With transition-state theory on r2SCAN+rVV10, we obtain for the reaction HfCl4 → HfCl3* + Cl* (opening one of the surface's Si-Si bonds) on Si0.5Ge0.5(100), with OH on each dimer's Si and H on its Ge, on alternate sides of the row (1.22 nm² cell, gas at 10 Pa) (remark: this method missed its lab check on sticking probabilities; a lower path may exist; one random arrangement of the alloy; with estimated vibrations) a log10 of the prefactor of the reaction from the adsorbed state in s⁻¹ (250 °C) of 12.8 and a log10 of the rate constant of the reaction from the adsorbed state in s⁻¹ (250 °C) of -13.3.
With rev-vdW-DF2//r2SCAN+rVV10, we obtain for the reaction HfCl4 → HfCl3* + Cl* at a full inhibitor layer of pyridine (bound by pyridine → C5H4N* + ½ H2; 4.2 per nm²), less one molecule per cell, on bare Pt(111) (1.67 nm² cell) (remark: not checked against measurements; the inhibitors move aside, over an unknown barrier; the top may be a constrained point on the way into the layer) a transition-state energy (relative to the separated reactants) of -0.29 eV and a shift of the transition-state energy by the inhibitor (inhibited less uninhibited surface, each at its best site) of 0.92 eV.
With transition-state theory on r2SCAN+rVV10, we obtain for the reaction HfCp(NMe2)3 → Hf(C5H5)(NMe2)2* + NMe2* (HfCp(NMe2)3 = (cyclopentadienyl)tris(dimethylamido)hafnium) on pristine TiC(100) (1.21 nm² cell, gas at 10 Pa) (remark: this method missed its lab check on sticking probabilities; a higher saddle may lie on the way; crowded by its periodic images; the saddle covers only part of the step; the saddle may be that of another motion) a Arrhenius activation energy of the reaction from the adsorbed state (250 °C) of 0.43 eV, a log10 of the prefactor of the reaction from the adsorbed state in s⁻¹ (250 °C) of 12.8, a log10 of the rate constant of the reaction from the adsorbed state in s⁻¹ (250 °C) of 8.6, a log10 of the reverse rate constant in s⁻¹ (250 °C) of 5.8 and a log10 of the forward rate per site in s⁻¹, ignoring the reverse reaction (250 °C) of 3.8.
With transition-state theory on optB88-vdW//r2SCAN+rVV10, we obtain for tris(tert-butoxy)(hydroxy)silane adsorbed on a full inhibitor layer of aniline (bound by aniline → C6H6N* + ½ H2; 2.6 per nm²), less one molecule per cell, on clean Mo(110) surface (1.54 nm² cell) (remark: not checked against measurements; with estimated vibrations) a Arrhenius activation energy of molecular desorption (250 °C) of 1.47 eV, a log10 of the rate constant of molecular desorption in s⁻¹ (150 °C) of 2.2, a log10 of the rate constant of molecular desorption in s⁻¹ (250 °C) of 5.5 and a log10 of the rate constant of molecular desorption in s⁻¹ (350 °C) of 7.8.
With HSE06-D3(BJ)//r2SCAN+rVV10, we obtain for the reaction O-H* + HfCl4 → O-HfCl3* + HCl at a full inhibitor layer of butylphosphonic acid (bound by BuPO3H2 → PC4H10O3* + H*; 2.8 per nm²), less one molecule per cell, on wurtzite-structure (B4) CoO(0001) with 5.7 bridging OH per nm², standing in for the native oxide of cobalt (1.40 nm² cell) (remark: not checked against measurements; from a constrained structure, not a true saddle) a transition-state energy (relative to the separated reactants) of -1.47 eV, an activation barrier (from the adsorbed state) of 1.80 eV and a shift of the transition-state energy by the inhibitor (inhibited less uninhibited surface, each at its best site) of 1.23 eV.
With transition-state theory on rev-vdW-DF2//r2SCAN+rVV10, we obtain for the reaction Hf(MeCp)2Me2 → Hf(MeCp)Me2* + MeCp* (Hf(MeCp)2Me2 = dimethylbis(methylcyclopentadienyl)hafnium) at a full inhibitor layer of acetic acid (bound by AcOH → C2H3O2* + ½ H2; 7.4 per nm²), less one molecule per cell, on bare W(110) (1.48 nm² cell, gas at 10 Pa) (remark: not checked against measurements; a surface atom is drawn up, over an unknown barrier; from a constrained structure, not a true saddle; its electronic state is in doubt; the final products' energy is unknown; the inhibitors move aside, over an unknown barrier; with estimated vibrations) a log10 of the net rate per site in s⁻¹, ignoring competing reactions (150 °C) of -76.4, a log10 of the net rate per site in s⁻¹, ignoring competing reactions (250 °C) of -62.5 and a log10 of the net rate per site in s⁻¹, ignoring competing reactions (350 °C) of -52.9.
Calculations on the reaction HfCl4 → HfCl3* + Cl* at a full inhibitor layer of aniline (bound by aniline → aniline*; 1.3 per nm²) on clean Ir(111) surface (1.59 nm² cell) with rev-vdW-DF2//r2SCAN+rVV10 (remark: not checked against measurements) yield a transition-state energy (relative to the separated reactants) of -2.02 eV, an activation barrier (from the adsorbed state) of 0.42 eV, a shift of the transition-state energy by the inhibitor (inhibited less uninhibited surface, each at its best site) of -0.71 eV and a reaction energy (from the separated reactants to the adsorbed products) of -2.45 eV.
Calculations on the reaction [C2H5O]* + MoCl5 → Cl* + [C2H5O]MoCl4 at a full inhibitor layer of ethanol (bound by EtOH + OH* → C2H5O* + H2O; 4.5 per nm²), less one molecule per cell, on hydroxylated monoclinic ZrO2 (-111) surface with a bridging OH density of 4.5 nm⁻² (1.33 nm² cell, gas at 10 Pa) with transition-state theory on rev-vdW-DF2//r2SCAN+rVV10 (remark: not checked against measurements; no saddle was found; the products lie above the transition state; with estimated vibrations) yield a log10 of the reaction probability per collision (400 °C) of 0.0.
With r2SCAN+rVV10, we obtain for MoO2Cl2 adsorbed on a full inhibitor layer of aniline (bound by aniline → C6H6N* + ½ H2; 3.3 per nm²) on clean Ru(10-10) surface (0.92 nm² cell) (remark: r2SCAN+rVV10's magnetism here may be an artefact; the inhibitors move aside, over an unknown barrier) a shortest distance from the molecule's O to the surface's Ru of 1.98 Å, a shortest distance from the molecule's Mo to the surface's Ru of 2.67 Å, a shortest distance from the molecule's Mo to an inhibitor's N of 2.04 Å, a height of the precursor's Mo above the undisturbed layer's top heavy atom of -2.9 Å and a net Bader charge of the adsorbed molecule of -1.22 e.
With transition-state theory on r2SCAN+rVV10, we obtain for the reaction [C2H6N]* + Ru(EtCp)2 → EtCp* + [C2H6N]Ru(EtCp) (Ru(EtCp)2 = bis(ethylcyclopentadienyl)ruthenium) at a full inhibitor layer of (dimethylamino)trimethylsilane (bound by SiMe3(NMe2) → SiC3H9* + C2H6N*; 0.8 per nm²) on bare noncrystalline HfO2 (1.19 nm² cell, gas at 10 Pa) (remark: not checked against measurements; an unconfirmed saddle; one patch of a glass that a learned potential made; the separated products may be too high; with estimated vibrations) a log10 of the net rate per site in s⁻¹, ignoring competing reactions (150 °C) of -32.3, a log10 of the net rate per site in s⁻¹, ignoring competing reactions (250 °C) of -26.2 and a log10 of the net rate per site in s⁻¹, ignoring competing reactions (350 °C) of -22.1.
Calculations on H2O adsorbed on a full inhibitor layer of butylphosphonic acid (bound by BuPO3H2 + OH* → PC4H10O3* + H2O; 1.4 per nm²) on W native oxide, modeled as a-WO3 with 4.1 OH/nm² (1.46 nm² cell) with ωB97M-V//r2SCAN+rVV10 (remark: r2SCAN+rVV10 missed its lab check on layers' densities and losses; one patch of a glass that a learned potential made) yield a molecular adsorption energy (negative if bound) of -0.56 eV.
Calculations on HfCl4 adsorbed on a full inhibitor layer of (dimethylamino)trimethylsilane (bound by SiMe3(NMe2) → SiC3H9* + C2H6N*; 0.7 per nm²) on dried a-SiO2 with strained, exposed Si sites and 1.4 free OH/nm² (1.45 nm² cell) with transition-state theory on HSE06-D3(BJ)//r2SCAN+rVV10 (remark: not checked against measurements; one patch of a glass that a learned potential made; the slab has a lower form; with estimated vibrations) yield a Arrhenius activation energy of molecular desorption (250 °C) of 1.01 eV, a log10 of the rate constant of molecular desorption in s⁻¹ (150 °C) of 6.1, a log10 of the rate constant of molecular desorption in s⁻¹ (250 °C) of 8.4 and a log10 of the rate constant of molecular desorption in s⁻¹ (350 °C) of 10.0.
With r2SCAN+rVV10, we obtain for the reaction Si-H* + Ru(EtCp)2 → Si-Ru(EtCp)* + EtCpH (Ru(EtCp)2 = bis(ethylcyclopentadienyl)ruthenium) on β-Si3N4(0001) surface terminated with 6.0 Si-H and 6.0 NH groups per nm² (1.50 nm² cell) a length of the new Ru-Si bond in the product of 2.36 Å.
With rev-vdW-DF2//r2SCAN+rVV10, we obtain for the reaction C2H3O2* + H2O → AcOH + OH* at a full inhibitor layer of acetic acid (bound by AcOH + OH* → C2H3O2* + H2O; 3.8 per nm²) on native-oxide model for ruthenium consisting of a disordered RuO2 layer on Ru(0001) with 3.8 OH per square nanometre (1.57 nm² cell) (remark: r2SCAN+rVV10 missed its lab check on layers' densities and losses; its electronic state is in doubt; one patch of a glass that a learned potential made) a reaction energy (from the separated reactants to the separated products, with the surface annealed) of 0.54 eV.
With optB88-vdW//r2SCAN+rVV10, we obtain for the reaction Ru(tmm)(CO)3 → Ru(tmm)(CO)2* + CO* (Ru(tmm)(CO)3 = tricarbonyl(trimethylenemethane)ruthenium) at a full inhibitor layer of butanoic acid (bound by nPrCOOH → C4H7O2* + ½ H2; 5.6 per nm²), less one molecule per cell, on pristine TiN(100) (1.78 nm² cell) (remark: not checked against measurements; a higher saddle may lie on the way; from a constrained structure, not a true saddle; its electronic state is in doubt) an activation barrier (from the adsorbed state) of 2.60 eV.
Calculations on the reaction Hf(NMe2)4 → C8H23HfN4* + H* (by C-H scission; Hf(NMe2)4 = tetrakis(dimethylamido)hafnium) at a full inhibitor layer of 1,3-diisopropylimidazol-2-ylidene (bound by IiPr → IiPr*; 1.3 per nm²) on clean Cu(111) surface (1.48 nm² cell) with r2SCAN+rVV10 yield a reacting C-H distance at the transition state of 2.03 Å, a reacting H-Cu distance at the transition state of 1.73 Å and a reacting C-Cu distance at the transition state of 2.83 Å.